{"compound": "WAlSe4", "space_group": "C2/m", "method": "DFT-r2SCAN", "heat of formation [eV per atom]": -0.5}
{"compound": "ZrTi2N3", "space_group": "#164", "system": "O_N (site 2 of 4), substituted fraction x = 1/24", "method": "AM05", "DOS within ~0.4 eV of EF [states/eV per atom]": 0.385}
{"compound": "Ti4WIn3", "space_group": "#123", "system": "In_W^{0}, 32 atoms per supercell", "method": "rev-vdW-DF2", "DOS within ~0.4 eV of EF [states/eV per atom]": 0.787}
{"compound": "CuNbO3", "space_group": "P-1", "system": "(010) surface, 13.5 Å film", "method": "DFT-PBEsol", "ionization potential [eV]": 5.4}
{"compound": "Hf3Ti2W3C4", "space_group": "#156", "system": "Ti_W^{0} (site 1 of 3), 48-atom supercell, elemental reference states", "method": "DFT-PBEsol", "E_f [eV]": -2.1}
{"compound": "Ni3AuC", "space_group": "#221", "system": "Ni_C^{0}, 35-atom supercell, elemental reference states", "method": "MACE-MPA-0 (machine-learned potential)", "remark": "doubtful", "E_f [eV]": 1.7}
{"compound": "Ca2Cu2PAs(11-20) surface", "space_group": "#187", "system": "8.1 Å thick layer", "method": "BEEF-vdW", "surface energy γ [J m-2]": 1.0}
{"compound": "Ta4V3", "space_group": "#191", "system": "neutral vanadium antisite on the tantalum site (14-fold site), 28 atoms per supercell", "method": "DFT-r2SCAN", "mean outward NN displacement Δr around the defect [Å]": -0.022, "largest host-atom relaxation distance [Å]": 0.071}
{"compound": "Cs5AuAs2(11-20) surface", "space_group": "#166", "system": "9.2 Å thick layer", "method": "HSE12", "ionization potential [eV]": 2.2}
{"compound": "Sc3PdNi2", "space_group": "#123", "method": "DFT (LDA)", "remark": "doubtful: it includes the strain energy of another functional's geometry", "heat of formation [eV per atom]": -0.6}
{"compound": "In4P3Sb", "space_group": "#1", "system": "V_In^{0} (site 2 of 4), 32 atoms per supercell", "method": "r2SCAN+D3(BJ)", "calculated widest DOS gap near the Fermi level EF [eV]": 0.450, "calculated highest occupied to lowest unoccupied eigenvalue gap [eV]": 0.000}
{"compound": "Sn2Ge6SeTe7", "space_group": "#1", "system": "V_Ge^{0} (site 3 of 6), 32-atom supercell, elemental reference states", "method": "DFT (LDA)", "remark": "doubtful: it includes the strain energy of another functional's geometry", "E_f [eV]": 0.5}
{"compound": "Ca2Ti2SnO8", "space_group": "#12", "method": "DFT-HSE06", "calculated smallest valence-to-conduction band gap at the same k-point [eV]": 4.864}
{"compound": "Fe9Ge(010) surface", "space_group": "#12", "system": "4.0 Å thick layer", "method": "DFT-PBEsol", "net spin moment [μ_B/atom]": 2.3}
{"compound": "Y2Fe3RuAs2P2", "space_group": "#5", "method": "MACE-MPA-0 (machine-learned potential)", "B0 [GPa]": 142}
{"compound": "Pb4SSe3", "space_group": "#12", "method": "DFT-r2SCAN", "heat of formation [eV per atom]": -0.7}